Calculated properties

orthorhombic Mg8RuIr2 in Immm by r2SCAN -> imaginary dielectric function ε_2 (interband only) at 3 eV 12, imaginary dielectric function ε_2 (interband only) at 5 eV 4.2
tetragonal Sr3ScIn4 in P4/mmm by r2SCAN -> imaginary dielectric function ε_2 (interband only) at 0.5 eV 57, imaginary dielectric function ε_2 (interband only) at 0.75 eV 39, imaginary dielectric function ε_2 (interband only) at 1 eV 24, imaginary dielectric function ε_2 (interband only) at 1.25 eV 19, imaginary dielectric function ε_2 (interband only) at 1.5 eV 18, imaginary dielectric function ε_2 (interband only) at 2 eV 14
MgHfNiPt in F-43m by r2SCAN -> imaginary dielectric function ε_2 (interband only) at 3 eV 10, imaginary dielectric function ε_2 (interband only) at 5 eV 9.3
monoclinic La6BiAs3P2 in C2/m by r2SCAN+rVV10 -> imaginary dielectric function ε_2 (interband only) at 0.5 eV 7.6, imaginary dielectric function ε_2 (interband only) at 0.75 eV 11, imaginary dielectric function ε_2 (interband only) at 1 eV 10, imaginary dielectric function ε_2 (interband only) at 1.25 eV 9.2, imaginary dielectric function ε_2 (interband only) at 1.5 eV 9.0, imaginary dielectric function ε_2 (interband only) at 2 eV 8.1
rhombohedral La2Y in R-3m by r2SCAN -> imaginary dielectric function ε_2 (interband only) at 3 eV 8.3, imaginary dielectric function ε_2 (interband only) at 5 eV 3.1
tetragonal Y2Rh5SnB2 in P4/mbm by r2SCAN -> imaginary dielectric function ε_2 (interband only) at 3 eV 12, imaginary dielectric function ε_2 (interband only) at 5 eV 11
orthorhombic SrZrTe4 in Cmcm by r2SCAN+rVV10 -> imaginary dielectric function ε_2 (interband only) at 3 eV 6.6, imaginary dielectric function ε_2 (interband only) at 5 eV 8.4
orthorhombic Y4Au3Ga in Pmm2 by r2SCAN -> imaginary dielectric function ε_2 (interband only) at 3 eV 5.3, imaginary dielectric function ε_2 (interband only) at 5 eV 7.5